Computed values

Formula, Symmetry, Case, experiment, Functional, Remark, Ionization potential [eV]
KRhTe2, P-3m1, "(10-10) surface, 17.7 Å film", -, DFT-r2SCAN, -, 4.03
tetragonal ordered In0.5Al0.5Bi, I-42d, "(110) facet, 7.0 Å thick layer", -, rev-vdW-DF2, -, 4.54
α-cristobalite SiO2, P41212, "(001) surface, 5.3 Å film", SiO2 (amorphous): ionisation energy = 9.4 eV, optB88-vdW, -, 8.11
YScIn2N4, I-4m2, "(100) surface, 7.1 Å film", -, N12-SX, -, 4.05
KBaSb, F-43m, "(110) surface, 8.6 Å film", -, DFT-HSE06, -, 3.28
cubic K3CrH6, Fm-3m, "(110) facet, 11.9 Å thick layer", -, DFT-PBEsol, -, 3.40
trigonal SrCa2O3, P-3m1, "(10-10) facet, 12.0 Å thick layer", -, DFT-r2SCAN, -, 2.89
trigonal Ca2SnTe3, P-3m1, "(10-10) facet, 11.6 Å thick layer", -, DFT-HSE06, -, 3.97
cubic Sr2AuSb, Fm-3m, "(110) facet, 8.2 Å thick layer", -, DFT-r2SCAN, -, 3.23
In3Ga2As4Sb, Cm, "(010) surface, 6.4 Å film", -, DFT-PBEsol, -, 4.92
orthorhombic CaTiN2, Pmmn, "(100) facet, 7.2 Å thick layer", -, DFT (LDA), -, 3.96
monoclinic fergusonite LuNbO4, -, "(110) facet, 4.7 Å thick layer", -, DFT-r2SCAN, -, 6.72
Cs2MgCl4, I4/mmm, "(100) surface, 10.1 Å film", -, N12-SX, -, 6.41
tetragonal LiAgMoO4, I-4, "(100) facet, 10.1 Å thick layer", -, DFT-PBEsol, -, 6.85
tetragonal Ca4ZnO5, I4, "(110) facet, 10.4 Å thick layer", -, DFT-r2SCAN, -, 3.66
tetragonal ordered Cs0.2Rb0.8Br, I4/mmm, "(110) facet, 6.9 Å thick layer", -, DFT-HSE06, -, 6.48
scheelite LuPO4, -, "(001) facet, 11.0 Å thick layer", -, HLE16, -, 9.02
monoclinic RbKSe5, Cm, "(010) facet, 8.4 Å thick layer", -, HLE16, -, 5.49
monoclinic ZrSn2PtSe8, C2, "2D sheet, 1L nanosheet", -, DFT-r2SCAN, -, 6.11
NaTl2AlF6, Fm-3m, "(110) surface, 8.8 Å film", -, DFT-HSE06, -, 7.48
cubic RhAsS, P2_13, "(001) facet, 14.4 Å thick layer", -, DFT-HSE06, -, 5.42
monoclinic ordered Sb2SSe0.5Te1.5, Cm, "2D sheet, 1L nanosheet", -, GAM, doubtful, 5.88
zinc-blende BePo, F-43m, "(110) surface, 6.2 Å film", -, TASK, -, 5.11
orthorhombic Rb2LiVS4, Fddd, "(010) facet, 13.0 Å thick layer", -, HISS, -, 5.97
KICl2, P63/mmc, "(11-20) surface, 7.5 Å film", -, DFT-PBEsol, -, 5.73
β-PbO2, -, "(110) facet, 10.6 Å thick layer", -, mTASK, -, 7.12
vacancy-ordered double perovskite K2TiCl6, -, "(111) facet, 16.9 Å thick layer", -, DFT-r2SCAN, -, 7.08
trigonal MgCd2S2Te, P3m1, "(11-20) facet, 10.6 Å thick layer", -, HISS+SOC, -, 5.89
cubic RbKMnF6, F-43m, "(110) facet, 8.8 Å thick layer", -, DFT-PBEsol, -, 7.06
rhombohedral CdInAsS, R3m, "(11-20) facet, 8.5 Å thick layer", -, HISS, -, 6.13
pyrite-type FeTe2, Pa-3, "(001) surface, 9.3 Å film", -, DFT-r2SCAN, -, 4.89
orthorhombic SrPb2F6, Immm, "(001) facet, 12.4 Å thick layer", -, r²SCAN+rVV10, -, 6.47